* Al diffusion along the Σ3 (112)[1-10] symmetric tilt grain boundary in fcc Ir: RPBE (remark: the same calculation in r2SCAN missed its lab check) segregation energy from its most stable site in bulk Ir (negative if bound) -0.09 eV